Relaxed structures from a DFT study of an N vacancy near the interface of HfO2 on GaN(0001)

They can include metastable forms and reference structures, such as a clean host or a free molecule. Learned potentials proposed many of the starting structures, and made any amorphous part.

A periodic cell (Ga150H8Hf72N149O146, charge +2, net moment 1 μB), relaxed in HSE06:
525
Lattice="11.037 11.47 0 -11.92 11.47 0 0.3635 -0.1144 23.3649" pbc="T T T"
N -2.533 2.603 0.092
N 2.575 3.973 0.122
N -6.593 6.391 0.131
N 4.901 6.386 0.128
N -1.232 7.871 0.086
N -10.485 10.254 0.116
N 0.997 10.268 0.118
N -5.198 11.892 0.088
N 6.278 11.893 0.088
N -2.967 14.071 0.096
N -6.141 14.852 0.092
N 5.332 14.852 0.088
N 2.126 15.447 0.116
N 1.39 18.495 0.138
N -1.671 19.343 0.101
N 0.57 1.593 0.198
N -0.516 4.72 0.17
N 1.849 7.031 0.196
N -4.482 8.637 0.209
N 7.001 8.637 0.214
N -7.316 9.346 0.223
N 4.172 9.36 0.228
N 0.127 13.062 0.203
N -0.941 16.192 0.157
N -3.474 5.64 0.274
N -2.147 10.926 0.334
N 9.331 10.928 0.331
N -3.91 17.107 0.278
N -8.253 12.45 0.364
N 3.226 12.455 0.373
Ga 0.54 8.455 0.626
Ga 4.378 4.571 0.714
Ga 1.247 5.233 0.748
Ga -2.665 9.078 0.709
Ga 3.927 16.044 0.721
Ga 0.113 19.899 0.7
Ga -3.098 20.549 0.721
Ga -0.753 2.903 0.819
Ga -1.654 6.114 0.817
Ga -5.64 10.079 0.843
Ga 5.847 10.083 0.839
Ga -8.683 10.597 0.763
Ga 2.801 10.608 0.76
Ga -3.435 12.317 0.789
Ga 8.042 12.315 0.784
Ga -1.185 14.384 0.828
Ga -4.37 15.258 0.78
Ga 7.101 15.26 0.778
Ga 0.82 16.733 0.798
Ga -2.083 17.578 0.825
Ga -4.854 6.862 0.944
Ga 3.599 7.63 0.852
Ga -6.527 13.098 0.866
Ga 4.951 13.102 0.869
Ga -9.673 13.667 0.896
Ga 1.804 13.677 0.9
Ga -5.28 18.332 0.945
Ga 3.103 19.077 0.894
Ga -11.814 11.385 0.986
Ga -0.34 11.395 0.991
N 4.443 4.578 2.727
N 0.491 8.412 2.698
N -2.598 9.137 2.723
N 4 16.047 2.722
N 0.071 19.864 2.707
N -3.038 20.607 2.726
N -0.803 3.002 2.797
N -3.905 3.818 2.756
N 1.348 5.295 2.763
N -1.704 6.105 2.782
N -4.816 6.858 2.85
N 3.584 7.625 2.831
N -5.654 9.978 2.798
N 5.827 9.976 2.803
N -8.75 10.669 2.759
N 2.729 10.669 2.765
N -3.45 12.233 2.757
N 8.027 12.232 2.754
N -6.541 13.012 2.802
N 4.938 13.012 2.805
N -9.651 13.729 2.838
N 1.828 13.73 2.838
N -1.242 14.474 2.797
N -4.344 15.286 2.758
N 0.915 16.79 2.763
N -2.143 17.573 2.781
N 3.132 19.093 2.821
N -0.374 11.413 2.893
N -5.257 18.328 2.854
N -0.816 22.886 2.885
Ga 1.788 7.099 3.026
Ga -2.583 2.535 3.403
Ga 2.708 4.048 3.391
Ga -0.416 4.796 3.396
Ga -3.469 5.589 3.425
Ga 4.898 6.324 3.419
Ga -1.273 7.894 3.367
Ga -4.354 8.667 3.403
Ga 7.136 8.668 3.408
Ga -7.423 9.418 3.399
Ga 4.062 9.437 3.392
Ga -10.496 10.138 3.421
Ga 0.987 10.154 3.413
Ga -2.173 10.914 3.408
Ga 9.31 10.912 3.409
Ga -5.208 11.743 3.425
Ga 6.272 11.749 3.422
Ga -8.307 12.444 3.401
Ga 3.17 12.46 3.405
Ga -3.016 14.006 3.409
Ga -6.117 14.801 3.39
Ga 5.351 14.81 3.391
Ga 2.254 15.535 3.402
Ga -0.834 16.274 3.41
Ga -3.894 17.057 3.424
Ga 4.442 17.807 3.425
Ga 1.352 18.576 3.398
Ga -1.693 19.366 3.379
Ga 0.503 1.743 3.459
Ga 0.064 13.224 3.46
N -1.255 7.876 5.349
N -6.116 14.783 5.349
N 5.363 14.783 5.348
N 0.5 1.766 5.403
N 2.711 4.078 5.359
N -0.389 4.828 5.37
N -3.463 5.595 5.38
N 4.908 6.349 5.373
N -4.347 8.646 5.364
N 7.131 8.649 5.37
N -7.43 9.405 5.359
N 4.044 9.41 5.359
N 0.968 10.148 5.376
N -2.149 10.922 5.367
N 9.325 10.929 5.365
N -5.214 11.709 5.369
N 6.262 11.716 5.368
N -8.312 12.461 5.355
N 3.162 12.457 5.359
N 0.061 13.231 5.402
N -3.018 13.995 5.374
N 8.455 14.001 5.371
N 2.265 15.535 5.363
N -0.827 16.287 5.375
N -3.904 17.059 5.378
N 4.469 17.825 5.373
N 1.371 18.582 5.363
N -1.704 19.356 5.353
N 0.514 21.63 5.377
Ga -0.835 3.017 6.036
Ga 4.489 4.563 6.006
Ga -1.714 6.101 6.024
Ga -4.806 6.87 6.007
Ga 6.717 6.87 6.013
Ga -2.615 9.163 6.027
Ga 8.901 9.151 6.022
Ga -5.674 9.922 5.998
Ga 5.84 9.942 6.006
Ga -8.754 10.669 5.994
Ga 2.729 10.691 6.011
Ga 11.096 11.43 5.995
Ga -0.397 11.461 6.001
Ga -3.459 12.211 6.014
Ga 8.025 12.209 6.014
Ga -6.542 12.979 5.97
Ga 4.932 12.99 5.971
Ga -9.64 13.709 5.984
Ga 1.838 13.746 5.983
Ga -1.26 14.517 6.032
Ga -4.34 15.271 5.997
Ga 7.127 15.277 5.996
Ga 4.032 16.046 5.991
Ga 0.936 16.804 6.008
Ga -2.131 17.576 6.01
Ga 3.139 19.098 5.996
Ga 0.055 19.851 6.015
Ga 1.334 5.163 6.079
Ga 3.773 7.685 6.079
Ga 0.369 8.5 6.088
N 2.281 2.274 7.923
N 4.491 4.572 7.938
N -5.675 9.911 7.946
N 5.802 9.912 7.949
N -8.761 10.678 7.939
N 2.72 10.678 7.948
N -0.381 11.45 7.947
N 11.095 11.456 7.946
N -6.535 12.965 7.907
N 4.943 12.965 7.909
N 1.839 13.74 7.926
N -4.334 15.269 7.947
N 7.144 15.27 7.946
N 4.047 16.042 7.932
N -0.807 3.052 8.002
N 1.381 5.334 7.981
N -1.702 6.104 7.977
N -4.803 6.875 7.966
N 6.674 6.875 7.967
N 3.583 7.628 7.972
N 0.489 8.383 7.984
N -2.583 9.154 7.978
N 8.891 9.157 7.978
N -3.451 12.192 7.965
N 8.026 12.195 7.964
N -1.25 14.516 8.003
N 0.938 16.804 7.973
N -2.144 17.573 7.972
N 3.137 19.097 7.957
N 0.044 19.854 7.972
Ga -8.297 12.465 8.537
Ga 3.18 12.484 8.543
Ga -6.104 14.737 8.54
Ga 5.363 14.748 8.535
Ga 2.286 15.522 8.545
Ga 0.532 1.747 8.596
Ga 2.746 4.033 8.567
Ga -3.488 5.594 8.588
Ga 4.925 6.338 8.62
Ga 1.821 7.121 8.618
Ga -4.36 8.661 8.636
Ga 7.131 8.663 8.641
Ga -7.436 9.408 8.592
Ga 4.051 9.435 8.62
Ga 0.949 10.207 8.586
Ga -2.127 10.931 8.643
Ga 9.355 10.929 8.638
Ga -5.228 11.684 8.584
Ga 6.252 11.693 8.589
Ga 0.092 13.227 8.596
Ga -3.026 13.974 8.584
Ga 8.446 13.975 8.586
Ga -0.825 16.318 8.638
Ga -3.911 17.062 8.587
Ga 4.46 17.827 8.594
Ga 1.377 18.592 8.604
Ga -1.722 19.353 8.643
Ga 0.5 21.652 8.561
Ga -0.405 4.842 8.661
Ga -1.304 7.876 8.666
N 2.762 4.037 10.487
N -3.5 5.587 10.532
N -7.449 9.415 10.545
N 0.937 10.198 10.504
N -5.221 11.67 10.526
N 6.257 11.671 10.529
N -8.278 12.479 10.456
N 3.2 12.48 10.462
N -6.107 14.724 10.46
N 5.372 14.725 10.458
N 2.32 15.507 10.479
N -3.943 17.057 10.532
N 0.494 21.668 10.493
N 0.565 1.765 10.562
N 4.879 6.354 10.567
N 1.8 7.117 10.578
N -1.288 7.88 10.606
N -4.362 8.675 10.585
N 7.113 8.675 10.587
N 4.029 9.416 10.557
N -2.099 10.934 10.601
N 9.378 10.936 10.598
N 0.123 13.233 10.564
N -3.029 13.952 10.551
N 8.45 13.954 10.55
N -0.818 16.325 10.645
N 4.437 17.825 10.557
N 1.355 18.587 10.584
N -1.733 19.351 10.598
N -0.374 4.856 10.65
Ga 2.368 2.261 11.13
Ga -0.807 3.022 11.074
Ga 4.527 4.523 11.131
Ga 1.468 5.278 11.145
Ga -4.815 6.893 11.145
Ga 0.469 8.451 11.129
Ga -8.772 10.717 11.079
Ga 2.708 10.724 11.094
Ga 1.925 13.741 11.129
Ga -1.248 14.497 11.071
Ga -4.371 15.253 11.054
Ga 7.104 15.254 11.053
Ga 4.081 15.999 11.117
Ga 1.024 16.75 11.13
Ga 0.028 19.919 11.115
Ga 6.674 6.893 11.156
Ga 3.567 7.655 11.202
Ga 11.139 11.448 11.249
Ga -3.481 12.138 11.166
Ga 8 12.138 11.167
Ga -6.524 12.958 11.16
Ga 4.954 12.963 11.164
Ga 3.121 19.125 11.188
Ga -1.782 6.12 11.303
Ga -2.604 9.162 11.343
Ga 8.882 9.159 11.338
Ga -5.71 9.939 11.266
Ga 5.776 9.941 11.276
Ga -0.344 11.454 11.26
Ga -2.216 17.591 11.294
O -0.884 2.791 12.918
O 2.059 5.28 12.944
H -2.618 9.248 12.896
H 8.853 9.252 12.892
O -8.98 11.033 12.858
O 2.499 11.033 12.868
O -1.327 14.255 12.917
O -4.41 15.145 12.918
O 7.071 15.15 12.918
O -7.126 15.691 12.948
O 4.352 15.692 12.941
O 1.609 16.742 12.942
O 2.495 2.392 13.014
O -5.074 6.888 12.983
O 6.403 6.883 12.989
O 0.638 8.629 12.989
O -6.554 12.74 12.959
O 4.922 12.741 12.962
O 2.05 13.87 13.019
O 0.192 20.098 12.985
O 0.333 0.086 13.117
O -2.215 6.247 13.069
O 3.395 7.862 13.075
O -5.838 9.917 13.122
O 5.643 9.919 13.129
O -0.111 11.556 13.124
O -3.615 12.075 13.084
O 7.863 12.083 13.084
O -2.657 17.711 13.065
O 2.947 19.333 13.07
Hf 1.536 7.053 13.904
Hf -3.109 13.933 13.896
Hf 8.37 13.94 13.899
Hf 1.091 18.518 13.889
Hf 0.694 1.933 13.982
Hf 0.25 13.406 13.989
Hf -5.05 5.095 14.085
Hf -5.482 16.559 14.095
Hf -6.342 8.035 14.178
Hf 5.141 8.031 14.193
Hf -8.002 12.293 14.164
Hf 3.476 12.298 14.173
Hf 3.344 4.347 14.345
Hf -10.254 10.204 14.323
Hf 1.226 10.209 14.341
Hf 2.892 15.814 14.331
O 4.707 6.028 14.619
Hf -4.605 11.081 14.616
Hf 6.876 11.088 14.615
O 4.256 17.5 14.609
O -0.038 5.994 14.685
O -0.481 17.46 14.688
O -2.499 4.102 15.045
Hf -2.049 6.195 15.008
O -4.671 9.008 14.978
O 6.812 9.011 14.981
O -2.948 15.566 15.043
Hf -2.49 17.658 15.002
O 1.438 12.282 15.147
O 1.481 3.42 15.186
O -8.403 10.455 15.16
O 3.082 10.459 15.168
O -10.042 12.285 15.15
O 1.033 14.888 15.203
O -1.018 1.842 15.36
O 2.421 5.922 15.422
O -1.468 13.309 15.361
O -7.946 13.998 15.445
O 3.529 14.006 15.449
O 1.969 17.387 15.424
O 1.444 8.299 15.475
O -6.358 11.849 15.547
O 5.126 11.856 15.548
O -4.187 13.17 15.493
O 7.301 13.18 15.499
O 0.995 19.76 15.469
O -4.047 6.299 15.558
O -4.488 17.757 15.557
O -0.153 10.173 15.802
O -5.907 15.557 15.787
O 5.582 15.56 15.776
O -0.597 21.646 15.785
O -2.948 10.732 15.872
O 8.541 10.744 15.866
O -7.196 8.375 16.102
O 4.28 8.375 16.111
O -1.79 7.945 16.232
O -2.229 19.419 16.211
Hf 0.699 4.952 16.32
Hf 0.253 16.43 16.333
Hf -3.649 8.857 16.659
Hf 7.847 8.878 16.654
Hf -1.216 11.649 16.677
Hf 10.278 11.66 16.676
Hf -5.898 13.686 16.698
Hf 5.573 13.693 16.698
O -1.499 5.277 16.848
Hf -2.107 3.147 16.891
Hf -7.298 10.377 16.853
Hf 4.19 10.381 16.857
Hf -2.544 14.615 16.89
O -1.946 16.739 16.85
Hf 2.981 7.113 17.023
Hf -9.384 13.678 17.025
Hf 2.086 13.684 17.039
Hf 2.543 18.591 17.003
O -5.257 10.156 17.142
O 6.231 10.162 17.142
Hf -0.442 20.066 17.143
Hf 0.007 8.586 17.17
O 2.448 4.337 17.332
O 4.654 5.872 17.337
O 4.207 17.327 17.312
Hf -4.806 5.459 17.405
O 1.983 15.819 17.363
Hf -5.235 16.927 17.415
O 0.766 6.599 17.477
O 0.396 12.695 17.54
O 0.277 18.079 17.512
O 0.846 1.233 17.552
O -0.113 3.639 17.63
O -4.375 14.911 17.567
O 7.102 14.923 17.572
O -0.553 15.105 17.636
O -8.376 11.979 17.713
O 3.108 11.985 17.705
O 1.631 20.369 17.85
O -4.586 7.498 17.891
O 6.944 7.496 17.884
O 2.075 8.889 17.874
O -2.115 12.919 18.032
O 9.365 12.919 18.029
O -7.505 14.273 18.108
O 3.984 14.295 18.097
O -0.854 10.199 18.185
O -1.274 21.669 18.181
O 5.674 12.393 18.349
O -5.797 12.386 18.355
O -3.287 9.56 18.67
O 8.212 9.586 18.66
Hf 3.83 4.706 18.798
O -3.067 5.813 18.816
Hf 3.386 16.196 18.797
O -3.516 17.233 18.828
Hf -1.11 5.612 18.851
O -7.065 9.857 18.855
O 4.424 9.853 18.856
Hf -1.545 17.071 18.862
O 3.054 6.693 19.111
O -0.94 7.634 19.112
O 2.629 18.186 19.073
O -1.56 19.1 19.131
Hf 0.043 2.274 19.195
Hf -5.099 10.559 19.161
Hf 6.387 10.572 19.159
Hf -0.391 13.73 19.193
O -6.053 16.287 19.238
O 5.428 16.312 19.24
O 2.099 2.818 19.348
O 1.698 14.193 19.329
O -1.421 3.721 19.648
Hf -7.569 12.584 19.619
Hf 3.893 12.61 19.61
Hf -3.619 7.582 19.723
Hf -8.63 8.917 19.711
Hf 2.863 8.928 19.729
O -1.846 15.181 19.662
Hf -3.965 19.057 19.685
Hf -1.832 10.465 19.945
Hf 9.656 10.481 19.946
O -0.063 0.565 20.302
O -0.517 12.025 20.301
O -5.061 8.911 20.443
O 6.464 8.91 20.411
O -9.131 10.701 20.367
O 2.329 10.71 20.356
O -3.553 11.622 20.428
O 7.925 11.64 20.427
O -6.192 11.516 20.745
O 5.28 11.525 20.737
O -6.362 13.957 20.703
O 5.103 13.967 20.696
O 0.916 16.575 20.759
O 0.895 19.352 20.83
O 1.329 5.152 20.876
O 1.386 7.917 20.904
O 3.898 4.694 20.951
O -2.433 8.709 20.96
O 3.463 16.173 20.953
O -2.882 20.227 21.008
O -1.432 5.896 21.066
O -7.494 7.925 21.137
O 4.028 7.941 21.143
Hf -5.745 15.856 21.137
Hf 5.707 15.869 21.146
O -1.852 17.36 21.082
O -4.615 6.455 21.188
O -5.019 17.926 21.169
O -0.752 21.334 21.238
O 0.179 2.848 21.299
Hf -0.623 7.813 21.256
O -0.331 9.86 21.259
O -8.971 12.948 21.311
O 2.512 12.94 21.338
O -0.236 14.303 21.299
O -3.98 14.867 21.284
O 7.485 14.876 21.281
Hf -1.092 19.3 21.299
Hf 2.126 3.342 21.422
Hf 2.671 6.437 21.432
Hf 1.706 14.807 21.43
Hf 2.183 17.905 21.421
Hf -4.812 12.794 21.494
Hf 6.653 12.802 21.491
Hf -10.474 11.407 21.608
Hf 0.991 11.42 21.603
Hf -1.499 3.925 21.671
Hf -1.911 15.388 21.684
Hf 5.829 8.02 22.028
Hf -5.722 8.024 22.076
H -3.216 5.763 22.65
H -1.671 10.814 22.691
H 9.8 10.81 22.687
H -7.945 12.443 22.712
H 3.528 12.447 22.721
H -3.646 17.224 22.651
